| compound | symmetry | case | theory | computed energy band gap [eV] |
|---|---|---|---|---|
| PbZnSeTe | R3m | on the lattice of CdZnSeTe | r²SCAN0 | 1.6 |
| Al4B3P7 | Cm | +0.5% biaxial strain in the (001) plane | HSE06@PBE | 1.6 |